Calculated properties

- (010)-oriented monoclinic UAg₂Tl₂Se₄ surface in C2/m, film 8.3 angstroms in thickness: GGA-PBEsol largest on-site spin moment 2.107 μB